First-principles data

Within DD-RSH-CAM with spin-orbit coupling, Cd2Si2AsP3 (C2) is found to have a calculated band gap of 1.89 eV.

tetragonal zirconium germanate (ZrGeO4) (No. 88) was studied in Boltzmann equation in the hybrid HSE06, where its share of the lattice thermal conductivity that is tunnelling between modes at 300 K by the Boltzmann equation in HSE06 equals 3.03 %, its ratio of the best direction's lattice thermal conductivity to the worst's at 300 K by the Boltzmann equation in HSE06 equals 1.62, its lattice thermal conductivity in its worst direction at 300 K by the Boltzmann equation in HSE06 equals 9.23 W/(m K), its mean width of the phonons, as a share of their frequency, in HSE06 at 300 K equals 1.1 % and its mean lattice thermal conductivity in HSE06 at 300 K equals 13.07 W/(m K).